| Compound | System | Method | dav(Ba–O_ligand) [Å] | Average barium–water bond length [Å] | Count of donated hydrogen bonds to outer-sphere water | Number of solute–outer water hydrogen bonds with the solute as acceptor |
|---|---|---|---|---|---|---|
| uncharged aqueous species [Ba(H2SiO4)(H2O)8] | capped square antiprismatic, singlet, ligand bound by 1 O, protonated at O ×2; ligand, in any protonation state: silicate | B3LYP-D4/C-PCM with 12 explicit outer waters | 2.796 | 2.913 | 12 | 10 |